near-interface Mg_In after H addition in a stack of amorphous Al2O3 on (001)-oriented bixbyite In2O3, 3.8 Å into the bixbyite In2O3 from interface 1
functional: DFT (r2SCAN)
remark: one site in one model; shallow levels aren't counted
stable charge across the gap of bixbyite In2O3: 0.00 e